Computed values

At the GFN1-xTB (tight binding) level, SnSi5C6 in P3m1, No. 156 (-3.6% biaxial strain in the (10-10) plane, other dimensions held) shows an average electron effective mass of 0.78 m0.

At the DFT-PBE level, delafossite cuprous aluminate in R-3m, No. 166 (+0.8% biaxial strain in the (0001) plane) shows an average electron effective mass of 0.68 m0.

According to vdW-DF-C09, ordered Hf0.5Zr0.5Se2 in P-4m2, No. 115 has an average electron effective mass of 0.44 m0.

At the rev-vdW-DF2 level, KNaCl2 in P-3m1 (+1.5% biaxial strain in the (0001) plane) shows an average electron effective mass of 0.42 m0.

At the DFT (LDA) level, ScPbPCl2 in P-6m2 shows an average electron effective mass of 0.41 m0.

According to DFT-PBE, ordered WS0.25Se1.75 in P3m1, No. 156 (-1.2% biaxial strain in the (0001) plane) has an average electron effective mass of 0.47 m0.

According to DFT (LDA), demicheleite-(Br) (bismuth sulfobromide) in Pnma, No. 62 (+2.4% uniaxial strain along [010]) has an average electron effective mass of 0.40 m0.

According to DFT-PBE, Pb6SSe5 in Cm, No. 8 has an average electron effective mass of 0.24 m0.

At the DFT-PBEsol level, LaLuSc2O6 in R3, No. 146 shows an average electron effective mass of 1.53 m0.

According to PBEsol+U, Ba2TiSnO6 in Amm2, No. 38 (+1.6% uniaxial strain along [001]) has an average electron effective mass of 0.34 m0.

According to DFT-PBEsol, Pb3ZrTi2O9 in Pm, No. 6 (remark: doubtful) has an average electron effective mass of 1.02 m0.

According to DFT-r2SCAN, KBaTiNbO6 in F-43m, No. 216 has an average electron effective mass of 0.52 m0.

At the GLLB-SC level, B3P2As in Cmc21 (remark: doubtful) shows an average electron effective mass of 0.33 m0.

At the DFT-PBEsol level, rubidium fluorosulfite in P21/m, No. 11 (remark: doubtful: the result may have an error that comes from the set-up or the analysis) shows an average electron effective mass of 1.66 m0.

At the GLLB-SC level, ordered WS0.5Se0.5Te in P3m1, No. 156 (+1.5% biaxial strain in the (0001) plane) shows an average electron effective mass of 0.55 m0.

At the DFT-PBE level, half-Heusler ZrCoSb (on the lattice of ZrCoBi) shows an average electron effective mass of 1.83 m0.

At the DFT-PBEsol level, rhombohedral lithium niobate in R3c, No. 161 (remark: doubtful) shows an average electron effective mass of 1.46 m0.

At the GFN1-xTB (tight binding) level, titanium dioxide(B) (+2% uniaxial strain along [010], other dimensions held) shows an average electron effective mass of 2.62 m0. In experiments on unstrained TiO2 (anatase, I41/amd), the electron mass is 1 m_e (approximate).

According to DFT-PBE, CaCdF4 in P4/mmm, No. 123 has an average electron effective mass of 0.51 m0.

At the GFN1-xTB (tight binding) level, a sheet of WMo2S6 shows an average electron effective mass of 0.48 m0.

According to DFT-PBE, Ba4Ti2PtO10 in Cmce (+1% uniaxial strain along [010]) (remark: doubtful) has an average electron effective mass of 1.50 m0.

At the PBE+D4 level, ordered Hg0.5Zn0.5S in P3m1, No. 156 shows an average electron effective mass of 0.06 m0.

According to DFT (LDA), lithium scandium tetrafluoride in R-3m, No. 166 (remark: doubtful) has an average electron effective mass of 6.74 m0.

At the AM05 level, ZnSiO3 in C2/m (-2.25% uniaxial strain along [010]) shows an average electron effective mass of 0.34 m0.